DFT results

| Formula | Space group | System | Functional | Remark | Formation energy E_f [eV] |
|---|---|---|---|---|---|
| Al2NP | P3m1, no. 156 | Va_N^× center (site 2 of 2), vs. pure elements, 32 atoms/cell | HSE06 | doubtful: it includes the strain energy of another functional's geometry | 4.26 |
| SrRhGeSi2 | I4mm, no. 107 | Va_Ge^× center, vs. pure elements, 25 atoms/cell | PBEsol | - | 1.96 |
| Pb3Sn2SeTe4 | Cm, no. 8 | Se_Sn^× center (site 2 of 2), vs. pure elements, 30 atoms/cell | WC | doubtful: it includes the strain energy of another functional's geometry | 1.77 |
| HfTiCo2Cu2Al2 | P-4m2 | neutral Al-on-Cu antisite, 32-atom cell, from the pure elements | PBEsol | - | -0.08 |
| Li2MgSi | F-43m, no. 216 | Va_Li^× center (next to 4 Li and 4 Mg), vs. pure elements, 64 atoms/cell | r²SCAN | - | 0.01 |
| Ta2Nb6AsP7 | Pm | neutral P vacancy (site 2 of 7), 32-atom cell, from the pure elements | r²SCAN | - | 4.32 |
| Sr2Zn2Sb2O | P63/mmc | neutral Sr-on-Zn antisite, 42-atom cell, from the pure elements | MACE-MPA-0 (machine-learned potential) | - | 0.41 |
| TaCo6Al | P-6m2, no. 187 | Al_Co^× center (site 2 of 2), vs. pure elements, 24 atoms/cell | PBEsol | - | -0.62 |
| Fe4Co3NiB4 | Amm2, no. 38 | Va_Fe^× center (site 2 of 3), vs. pure elements, 36 atoms/cell | SevenNet-l3i5 (machine-learned potential) | - | 1.96 |
| In4Ga3AlP8 | Cm, no. 8 | Va_Ga^× center (site 1 of 2), vs. pure elements, 32 atoms/cell | LDA | doubtful: it includes the strain energy of another functional's geometry | 4.26 |
| CdCrF6 | R-3, no. 148 | Cd_Cr^× center, vs. pure elements, 32 atoms/cell | r2SCAN+rVV10 | - | 7.09 |
| AgBrCl | - | Br_Cl^× center in a sheet, vs. pure elements, 36 atoms/cell | r2SCAN+D3(BJ)-ATM | doubtful: it includes the strain energy of another functional's geometry | 0.08 |
| Zr2Pt3PdSi4 | P-4m2, no. 115 | Zr_i^× center, vs. pure elements, 40 atoms/cell | r2SCAN+rVV10 | - | 4.34 |
| Ag3In7Sn2 | P3m1, no. 156 | Sn_In^× center (site 2 of 7), vs. pure elements, 36 atoms/cell | PBEsol | - | 0.03 |
| HgTl2F2 | I4/mmm | neutral Tl interstitial, 25-atom cell, from the pure elements | r²SCAN | - | 1.25 |
| RbAuZnS2 | Cmme | neutral Au-on-S antisite, 30-atom cell, from the pure elements | HSE06 | doubtful: it includes the strain energy of another functional's geometry | 3.58 |
| KCu3Se2 | C2/m, no. 12 | K_i^× center, vs. pure elements, 36 atoms/cell | r2SCAN+D4+SOC | doubtful: it includes the strain energy of another functional's geometry | 1.60 |
| Mg3CdZn4S8 | P3m1, no. 156 | Cd_Zn^× center (site 4 of 4), vs. pure elements, 64 atoms/cell | r2SCAN+D4 | doubtful: it includes the strain energy of another functional's geometry | 0.32 |
| Ti6NiBi2 | P31m, no. 157 | Va_Ti^× center (13-fold site), vs. pure elements, 27 atoms/cell | LDA | doubtful: it includes the strain energy of another functional's geometry | 1.94 |
| In4GaBAs6 | P1, no. 1 | Ga_In^× center (site 4 of 4), vs. pure elements, 36 atoms/cell | PET-OMAD-S (machine-learned potential) | - | -0.35 |
| AgCuAl6 | Fm-3m, no. 225 | Al_Cu^× center, vs. pure elements, 32 atoms/cell | r²SCAN | doubtful | -0.04 |
| SrIrNiZn | R3m, no. 160 | Ni_i^× center, vs. pure elements, 32 atoms/cell | MACE-MPA-0 (machine-learned potential) | - | 1.16 |
| Ba3Sc2BiO9 | P-3m1, no. 164 | Va_Ba^× center (site 2 of 2), vs. pure elements, 30 atoms/cell | PBEsol | - | 9.52 |
| YScInN3 | P2/m | neutral N interstitial, 24-atom cell, from the pure elements | SevenNet-0 (machine-learned potential) | - | 1.40 |